First-principles data

* CaMgPt$_2$Al$_2$(10$\bar{1}$0) surface in P$\bar{3}$m1, no. 164, 15.2 Å thin film: r²SCAN average nearest-neighbor distance ⟨d$_{NN}$⟩ 2.637 Å, slab thickness between the outermost nuclei 13.76 Å, shortest nearest-neighbor distance 2.389 Å
* Rh$_2$Cu$_5$(110) surface in C2/c, no. 15, 8.3 Å thin film: r²SCAN average nearest-neighbor distance ⟨d$_{NN}$⟩ 2.491 Å, slab thickness between the outermost nuclei 7.520 Å, shortest nearest-neighbor distance 2.401 Å
* Rh$_2$Zn$_4$GeSi(11$\bar{2}$0) surface in P$\bar{6}$m2, no. 187, 6.1 Å thin film: r²SCAN average nearest-neighbor distance ⟨d$_{NN}$⟩ 2.425 Å, slab thickness between the outermost nuclei 4.291 Å, shortest nearest-neighbor distance 2.223 Å
* BaPdGe$_3$, (100)-oriented slab, ca. 9 Å thick, outermost palladium exchanged for nickel: GGA-PBEsol average nearest-neighbor distance ⟨d$_{NN}$⟩ 2.626 Å, out-of-plane distance between the outermost atoms 6.952 Å, distance from a substituted site to the nearest host atom in the film 2.279 Å
* SrLa$_3$Zn$_2$(101) surface in P4/mmm, no. 123, 10.9 Å thin film: r²SCAN average nearest-neighbor distance ⟨d$_{NN}$⟩ 3.236 Å, slab thickness between the outermost nuclei 9.225 Å, shortest nearest-neighbor distance 3.001 Å
* Sc6As2S in C2/m, (010) surface, 7.4 Å film: r²SCAN average nearest-neighbor distance ⟨d$_{NN}$⟩ 2.597 Å, slab thickness between the outermost nuclei 5.751 Å, shortest nearest-neighbor distance 2.465 Å
* CsTiSeS$_2$(110) surface in P$\bar{1}$, no. 2, 3.4 Å thin film: GGA-PBEsol average nearest-neighbor distance ⟨d$_{NN}$⟩ 2.479 Å, slab thickness between the outermost nuclei 2.338 Å, shortest nearest-neighbor distance 2.167 Å
* Ni$_2$Cu$_4$Al(11$\bar{2}$0) surface in R3m, no. 160, 6.4 Å thin film: r²SCAN average nearest-neighbor distance ⟨d$_{NN}$⟩ 2.410 Å, slab thickness between the outermost nuclei 5.731 Å, shortest nearest-neighbor distance 2.324 Å